Sc2YAlO6 (R3) was studied in PBE, where its cell volume per atom equals 11.8 A^3/atom.
Li₂Pt₇Pd₇ intermetallic (Cm, No. 8) (+1.6% biaxial (010) strain at constant perpendicular cell length) was studied in PET-OMat-S (machine-learned potential), where its elastic strain energy equals 8.693 meV atom⁻¹ and its average in-plane stress (tensile positive) equals 5.587 GPa.
ordered Mg₀.₇₅Zn₀.₂₅O (Imm2, No. 44) (+2% strain applied along the [100] axis) was studied in PBE, where its electron effective mass m* equals 0.31 m0.
ordered Mg₀.₅Zn₀.₅Te (P3m1, No. 156) (biaxially strained by +1.2% in the (0001) plane) was studied in PBEsol, where its cell volume per atom equals 31.0 A^3/atom.
Within SevenNet-0+D3(BJ) (machine-learned potential), ordered Al₀.₅In₀.₅GaO₃ (P3̄m1, No. 164) is found to have a formation enthalpy of -2.09 eV atom⁻¹.
Within LDA, ordered In₀.₇₅Ga₀.₂₅P (P4̄3m, No. 215) is found to have a density of 4.766 g/cm3, a mean distance to the closest neighbouring atom of 2.424 Å, a cell parameter a of 5.723 Å and an average P-site bond length (4 nearest neighbors) of 2.480 Å.
Within MACE-MPA-0 (machine-learned potential), LaYLuScO₆ (R3, No. 146) is found to have a cell volume per atom of 16.0 A^3/atom.
ordered InP₀.₇₅As₀.₂₅ (Amm2, No. 38) was studied in HSE06@PBE, where its theoretical Eg (direct) equals 1.051 eV.
A sheet of ordered Cd₀.₅Hg₀.₅Br₂ was studied in rSCAN (remark: doubtful: it includes the strain energy of another functional's geometry), where its formation enthalpy equals -0.93 eV atom⁻¹.
Within r²SCAN, ThAu (Cmcm) (-3% biaxial strain in the (001) plane) is found to have a cell volume per atom of 25.5 A^3/atom.
Within PBEsol+D3(BJ), La₂NP (R3̄m, No. 166) (biaxially strained by +1% in the (0001) plane) is found to have a theoretical energy band gap of 0.00 eV.
La2TiFeO6 (P4/mmm) was studied in revPBE, where its net spin moment equals 0.33 Bohr magnetons per atom.